With EAM (force field), we obtain for TiWCoAl5 (space group P4/mmm) a lowest Γ-point phonon frequency excluding acoustic modes (imaginary reported as negative) of 87.94 cm^-1.